compound & space group & system & experiment & functional & remark & result \\
\hline
Cu2TlSe2 & I4/mmm & +1.2% biaxial strain in the (100) plane & - & PBE & - & density of states within about 0.2 eV of the Fermi level 0.483 states/eV per atom; energy relative to the unstrained cell 1.050 meV/atom; mean in-plane stress, positive in tension 0.694 GPa \\
PdFe & R-3m & - & PdFe (CuAuI type, P4/mmm): ordered moment 2.85 μB (for Fe) & PBEsol & - & density of states within about 0.2 eV of the Fermi level 0.827 states/eV per atom; mean Fermi velocity 3.980 10⁵ m/s; spin polarisation near the Fermi level -66.62 %; largest spin moment on one atom 2.839 μB; Drude plasma energy (mean over directions) 6.359 eV; Drude plasma energy (in the basal plane) 6.754 eV \\
ZrV3N4 & Pm-3m & - & - & r2SCAN & - & density of states within about 0.2 eV of the Fermi level 0.823 states/eV per atom; shear modulus (Hill average) 173.4 GPa; Young's modulus (Hill average) 436.3 GPa; elastic constant C11 616.0 GPa; elastic constant C12 143.2 GPa; elastic constant C44 140.6 GPa \\
α-AuF6O2 & - & at 4 GPa & - & LDA & - & density of states within about 0.2 eV of the Fermi level 0.810 states/eV per atom \\
sodium silver zinc oxide NaAgZnO2 & I4mm & at 7.5 GPa & - & PBE & - & density of states within about 0.2 eV of the Fermi level 0.108 states/eV per atom \\
Ag2B2CY & I4/mmm & - & - & PBEsol & - & density of states within about 0.2 eV of the Fermi level 0.250 states/eV per atom; shear modulus (Hill average) 53.71 GPa; Young's modulus (Hill average) 143.8 GPa; elastic constant C11 209.9 GPa; elastic constant C12 141.1 GPa; elastic constant C13 93.13 GPa \\
thorium chromium boride ThCr2B6 & Immm & - & - & PBEsol & - & density of states within about 0.2 eV of the Fermi level 0.350 states/eV per atom \\
LaFeAl2O6 & Fm-3m & - & - & WC & not the ground state; doubtful & density of states within about 0.2 eV of the Fermi level 0.253 states/eV per atom; spin polarisation near the Fermi level -62.54 % \\
NiZr & Pm-3m & - & - & PBEsol & - & density of states within about 0.2 eV of the Fermi level 1.126 states/eV per atom; mean Fermi velocity 4.428 10⁵ m/s \\
SnVS4 & - & sheet & - & LDA (VWN) & - & density of states within about 0.2 eV of the Fermi level 0.516 states/eV per atom; spin polarisation near the Fermi level 13.46 %; largest spin moment on one atom 0.344 μB \\
CN4Ti4W & Imm2 & - & - & PBE & - & density of states within about 0.2 eV of the Fermi level 0.451 states/eV per atom \\
niobium chromium silicide NbCr2Si6 & C222 & +1% biaxial strain in the (001) plane & - & PBE & - & density of states within about 0.2 eV of the Fermi level 0.436 states/eV per atom; energy relative to the unstrained cell 2.859 meV/atom; mean in-plane stress, positive in tension 3.676 GPa \\
ClPW & P-6m2 & - & - & r2SCAN & - & density of states within about 0.2 eV of the Fermi level 0.619 states/eV per atom \\
TiNbSi4 & Amm2 & - & - & LDA & - & density of states within about 0.2 eV of the Fermi level 0.408 states/eV per atom \\
InGa3As2Sb2 & Pm & -3% biaxial strain in the (001) plane & - & PBE & doubtful & density of states within about 0.2 eV of the Fermi level 0.087 states/eV per atom \\
Co2NiCu intermetallic & Pmm2 & -1.2% biaxial strain in the (001) plane & - & r2SCAN & - & density of states within about 0.2 eV of the Fermi level 0.838 states/eV per atom; mean Fermi velocity 3.225 10⁵ m/s; spin polarisation near the Fermi level -67.36 %; largest spin moment on one atom 1.908 μB; energy relative to the unstrained cell 3.539 meV/atom; mean in-plane stress, positive in tension -4.296 GPa \\
tin phosphide Sn3P2 & Pn-3m & - & - & r2SCAN & doubtful: the k-mesh, or the interpolation on it, may be too coarse & density of states within about 0.2 eV of the Fermi level 0.298 states/eV per atom \\
lead cadmium telluride PbCdTe2 & R-3m & -0.5% biaxial strain in the (11-20) plane & - & PBEsol & - & density of states within about 0.2 eV of the Fermi level 0.139 states/eV per atom; energy relative to the unstrained cell 0.420 meV/atom; mean in-plane stress, positive in tension -0.390 GPa \\
ordered Cd0.1Zn0.9 & Amm2 & at 2.5 GPa & - & r2SCAN & - & density of states within about 0.2 eV of the Fermi level 0.217 states/eV per atom \\
InAu2Sn intermetallic & F-43m & - & - & LDA (VWN) & - & density of states within about 0.2 eV of the Fermi level 0.480 states/eV per atom; mean Fermi velocity 11.17 10⁵ m/s \\
Co2RhAl intermetallic & Immm & - & - & PBEsol & - & density of states within about 0.2 eV of the Fermi level 1.024 states/eV per atom; mean Fermi velocity 2.396 10⁵ m/s; spin polarisation near the Fermi level -64.19 %; largest spin moment on one atom 1.582 μB; Drude plasma energy (mean over directions) 4.776 eV; resistivity times mean free path, ρλ (mean over directions) 8.632 10⁻¹⁶ Ω m² \\
titanium(III) oxyfluoride (TiOF) & R-3m & +1% biaxial strain in the (0001) plane, other dimensions held & - & AM05 & - & density of states within about 0.2 eV of the Fermi level 0.746 states/eV per atom; spin polarisation near the Fermi level 92.85 %; largest spin moment on one atom 0.920 μB \\
SnSi3C2Ge2 & Cm & - & - & PBEsol & - & density of states within about 0.2 eV of the Fermi level 0.256 states/eV per atom \\
PbBi intermetallic & P4/mmm & -2% biaxial strain in the (110) plane & - & LDA & - & density of states within about 0.2 eV of the Fermi level 0.531 states/eV per atom; mean Fermi velocity 10.61 10⁵ m/s \\